First-principles data

rev-vdW-DF2 predicts that the band of the Si-O stretch of OH bonded to Si (mixed with the motion of the slab's own bonds; bend of OH bonded to Si; the higher in wavenumber of 2 such; one mode per cell) at the reacting site after the step H2O(g) → OH* + H* (at the two atoms of one dimer (bare Si and bare Si)) on clean Si(001)-2×1 (2.4 nm² cell) (remark: not checked against measurements; the product may have lower forms) has an IR intensity per cell with the field normal to the surface of 5.5 km/mol.